Computed values

According to r2SCAN+rVV10, KSr2ThCu3Zn (P3m1, no. 156) has a Wulff-shape surface energy Σγ_hkl A_hkl/ΣA_hkl of 0.47 J/m^2, a Wulff area fraction of the main facet family of 56 %, an equilibrium crystal shape (ECS) flatness of 2.99, an elongation ratio of the Wulff shape of 1, a Wadell sphericity of the Wulff polyhedron of 0.77 and an E_form (5 nm NP) of 0.053 eV/atom. According to r2SCAN, Si2O(BO3)2(10-10) (P321, no. 150) has an ionization energy of 8.60 eV. According to HSE06, Ba3ZnOs2O9 (P-3m1, no. 164) has a calculated smallest valence-to-conduction band separation at the same k-point of 2.53 eV and a calculated band gap in the presence of spin-orbit coupling of 2.25 eV. According to r2SCAN+rVV10, Ge4Te3Se (R3m) has a formation enthalpy of -0.07 eV/atom. According to the study of doping limits (r2SCAN, against HSE06's band edges), ordered Ge0.75Si0.25 (P3m1, no. 156) has a VBM-referenced Fermi energy at the hole-doping limit of -1.68 eV and an n-type Fermi-level limit below EC of -0.64 eV. At the HSE06 level, ZnTiN2 (zinc titanium nitride) (Pna21, no. 33) shows a net spin moment of 0.00 μB per atom. According to r2SCAN+U+rVV10, Cr3H3SiCO6 (P-3) has a net spin moment of 0.00 μB per atom. At the r2SCAN+rVV10 level, Ti16N17 (P-1, no. 2) shows a shear modulus of 199 GPa and a modulus of elasticity in tension of 484 GPa. At the HSE06 level, PrHSe (P63/mmc) (remark: 4f levels left out) shows a calculated electronic band gap of 2.70 eV. At the r2SCAN level, LiSr2AlAs2Se (P2/m, no. 10) shows an optical dielectric constant calculated with r2SCAN of 6.73. According to r2SCAN+rVV10, CrC7O5NHF2 (P-1) has a shear modulus of 6 GPa and a modulus of elasticity in tension of 15 GPa. At the HSE06 level, Sr15Ti16SnO48 (Fmm2, no. 42) shows a net spin moment of 0.00 μB per atom. At the r2SCAN level, La7Cu6RhO21 (R-3, no. 148) shows a formation energy with respect to competing phases of 7 meV atom⁻¹ and an electronic DOS g(EF) of 0.07 per eV per atom. At the r2SCAN level, Ni2Pt2H (R-3m, no. 166) shows a formation enthalpy of -0.02 eV/atom. At the r2SCAN level, ZnGa19Nb4PO40 (P1, no. 1) shows an incompressibility of 171 GPa. According to r2SCAN+rVV10, SrBi (P-62m, no. 189) (treated as non-magnetic) has a cell volume per atom of 39.2 Å^3/atom.